Computed values

crystal	system	functional	remark	formation energy (gas-phase references: SiH4, HI, H2) [eV]	adsorption energy relative to that on the clean surface (positive = destabilized) [eV]
SiH2I on Si-terminated tetragonal WSi2(112) with 5.6 preadsorbed I atoms per nm²	supercell area of 1.24 nm²	RPBE//rev-vdW-DF2	the same calculation in rev-vdW-DF2 missed its lab check on clean surfaces; the surface itself rearranges; the layer rearranges into a higher form than its reference, and a lower one may exist; an adsorbed state may be short-lived; the layer has a lower arrangement that the search missed; may include a further rebuilding of the surface	0.75	1.91